First-principles data

crystal & symmetry & method & result \\
\hline
monoclinic Na$_2$SnZrSeS$_3$ & Pm & SevenNet-l3i5 (machine-learned potential) & transverse wave speed c$_T$ in a polycrystalline solid 2.081 km s⁻¹; θ$_D$ from the mean sound velocity 240.0 K \\
Pt3Au2 & P-3m1 & LDA & computed energy gap 0.0 eV \\
hexagonal BaLiP & P6$_3$/mmc & MACE-MPA-0 (machine-learned potential) & highest Gamma-point phonon wavenumber of the calculated cell 304.8 cm^-1 \\
monoclinic Li$_2$ZnThTe$_4$ & P2/m & HSE06 & heat of formation -1.0 eV atom⁻¹ \\
orthorhombic YTaN$_2$O & Pmc2$_1$ & PET-OMat-S (machine-learned potential) & K$_0$ 151 GPa \\
BaGe2Te3 & P-3m1 & revTPSS & heat of formation -0.6 eV atom⁻¹ \\
orthorhombic Ca$_4$SeTe$_3$ & Cmmm & r2SCAN & V/N 31 Å3/atom \\
triclinic Se$_4$I$_4$Br$_3$Cl & P1 & rVV10 & G$_H$ 4.30 GPa; Hill Young's modulus E$_H$ 11.58 GPa; highest Gamma-point phonon wavenumber of the calculated cell 238.1 cm^-1; mixing energy relative to SeICl and SeIBr in the P1 structure 1.499 meV/atom; polycrystalline Poisson's ratio ν (Hill average) 0.346 \\
TiAlO3 & R-3 & PBEsol & V/N 9 Å3/atom \\
tetragonal Cs$_2$NaAsBr$_2$Cl$_4$ & I4/mmm & PBEsol & mean high-frequency relative permittivity 3.568; directionally averaged long-wavelength refractive index 1.889; signed birefringence (n$_ε$ − n$_ω$) 0.080 \\
tetragonal LaIr$_2$Al$_2$B & P4/mmm & MS-PBEl & V/N 17 Å3/atom \\
orthorhombic Sr$_2$IrRhIn$_4$ & Amm2 & PET-OMat-S (machine-learned potential) & G$_H$ 20.47 GPa; Hill Young's modulus E$_H$ 53.71 GPa; polycrystalline Poisson's ratio ν (Hill average) 0.312; longitudinal wave velocity of the polycrystalline aggregate 3.102 km s⁻¹; transverse wave speed c$_T$ in a polycrystalline solid 1.622 km s⁻¹; θ$_D$ from the mean sound velocity 185.3 K \\